Computed values

[r2SCAN meta-GGA] cubic Cu3AsSe4 in P-43m, substitutional bromine on the selenium site, 1-in-16 replacement: DOS near EF (about ±0.4 eV) = 0.440 states/eV per atom
[DFT-LDA] Ge8SSe7 in Pm: theoretical largest eigenvalue gap in the neighborhood of the Fermi level = 0.825 eV, theoretical electronic gap between occupied and empty levels = 0.825 eV
[rVV10] Bi2Sb3GaTe9 in Cm, sheet, 1 layer (remark: doubtful): VBM depth below vacuum = 5.21 eV
[r2SCAN meta-GGA] AuAg8 in I4/mmm, (100) surface, 4.3 Å film: vacuum work function = 4.16 eV
[MS-B86bl] hexagonal Nb3Ti3Ge2Si in P-62m: DOS near EF (about ±0.2 eV) = 0.723 states/eV per atom
[r2SCAN meta-GGA] VRh in P4/mmm, Ag substituting for V, 1 in 16: lattice parameter a = 2.726 Å, unit-cell parameter c = 3.633 Å, average bond length at the dopant site (12 nearest neighbors) = 2.728 Å, relative variation of the volume per atom = 0.789 %
[r2SCAN meta-GGA] chalcopyrite CuBSe2 in I-42d, Fe substituting for B, 1 in 10: lattice parameter a = 5.303 Å, unit-cell parameter c = 9.857 Å, average bond length at the dopant site (4 nearest neighbors) = 2.357 Å, relative variation of the volume per atom = 2.524 %
[PBEsol+DMFT] 15R-silicon carbide, substitutional niobium on the silicon site (site 2 of 5), 1-in-20 replacement: highest long-lived on-site d-electron moment in the paramagnetic (PM) phase = 0.525 μB, highest instantaneous on-site magnetic moment of the d electrons = 1.685 μB